First-principles data

According to RPBE, ZrP (space group Fm-3m, no. 225) (remark: not checked against measurements) has a squared Drude plasma energy of 41.0 eV².